| Crystal | System | Theory | Result |
|---|---|---|---|
| the first intermediate in the aqueous cleavage of the Si-O bond of Si(OH)2-O in the ring Si(OH)2O(SiH2O)2 (a cluster model of strained SiO2) by H3PO4 with H3O⁺ | 3 further explicit waters, etchant at 1 mol/L, its parts already together, associative path; at this point: adduct | ωB97M-V/SMD//B3LYP-D4 | Wiberg bond index (WBI) for the Si-O bond to the departing group 0.68; IAO charge on the central Si atom 1.86 e; IAO atomic charge on the departing O atom -1.01 e |
| second intermediate in the aqueous cleavage of the Si-O bond of Si(OH)3-OH by HF | 6 further explicit waters, etchant at 1 mol/L, associative path; at this point: adduct | ωB97M-V/SMD//B3LYP-D4 | Wiberg bond index (WBI) for the Si-O bond to the departing group 0.44; IAO charge on the central Si atom 1.93 e; IAO atomic charge on the departing O atom -0.73 e; WBI of the newly formed Si–F bond 0.51 |
| second TS in the aqueous Si-O bond-breaking reaction between HF and the Si(OH)₂F-OSi(OH)₃ cluster model of SiO₂ | no further explicit waters, etchant at 1 mol/L, associative path; at this point: Si-O breaks and H transfer | ωB97M-V/SMD//B3LYP-D4 | Wiberg bond index (WBI) for the Si-O bond to the departing group 0.39; IAO charge on the central Si atom 2.02 e; IAO atomic charge on the departing O atom -0.97 e |
| first transition state in the aqueous cleavage of the Si-O bond of SiF-O at a corner of the prism Si6O9, on the edge between its two triangles, whose other corners bear H (a cluster model of SiO2) by OH⁻ | 3 further explicit waters, etchant at 1 mol/L, associative path; at this point: Si-O forms and H transfer | ωB97M-V/SMD//B3LYP-D4 | Wiberg bond index (WBI) for the Si-O bond to the departing group 0.72; IAO charge on the central Si atom 1.98 e; IAO atomic charge on the departing O atom -1.00 e; forming-bond Si–O Wiberg index 0.12 |
| intermediate of the Si(OSiH₃)(OH)₂-OSiH₃ + F⁻ reaction (Si–O cleavage, aqueous, SiO₂ cluster model) | 6 further explicit waters, etchant at 1 mol/L, associative path; at this point: adduct | ωB97M-V/SMD//B3LYP-D4 | Wiberg bond index (WBI) for the Si-O bond to the departing group 0.52; IAO charge on the central Si atom 1.89 e; IAO atomic charge on the departing O atom -1.02 e; WBI of the newly formed Si–F bond 0.48 |
| second TS in the aqueous Si-O bond-breaking reaction between H₃PO₄ and the Si(OSiH₃)(OH)₂-OSiH₃ cluster model of SiO₂ | 1 further explicit water, etchant at 1 mol/L, associative path; at this point: H transfer | ωB97M-V/SMD//B3LYP-D4 | Wiberg bond index (WBI) for the Si-O bond to the departing group 0.45; IAO charge on the central Si atom 1.87 e; IAO atomic charge on the departing O atom -0.93 e |
| the second intermediate in the aqueous cleavage of the Si-O bond of Si(CH3)F2-OSiH3 (a cluster model of a low-k organosilicate) by HF with H3O⁺ | 3 further explicit waters, etchant at 1 mol/L, its parts already together, associative path; at this point: adduct | ωB97M-V/SMD//B3LYP-D4 | Wiberg bond index (WBI) for the Si-O bond to the departing group 0.34; IAO charge on the central Si atom 1.93 e; IAO atomic charge on the departing O atom -0.84 e |
| the intermediate in the aqueous cleavage of the Si-O bond of Si(CH2CH2CF3)(OH)2-OSiH3 (a cluster model of a low-k film or a silane's monolayer) by acid hydrolysis with H3O⁺ | 3 further explicit waters, etchant at 1 mol/L, associative path; at this point: adduct | ωB97M-V/SMD//B3LYP-D4 | Wiberg bond index (WBI) for the Si-O bond to the departing group 0.35; IAO charge on the central Si atom 1.79 e; IAO atomic charge on the departing O atom -0.84 e |